Calculated properties

At the PBEsol level, diffusion of the Ir vacancy along the Σ5 (310)[001] symmetric tilt grain boundary in CsCl-type IrAl (remark: not checked against measurements) shows an E_segr vs the same defect in bulk IrAl (<0 = bound) of 0.55 eV.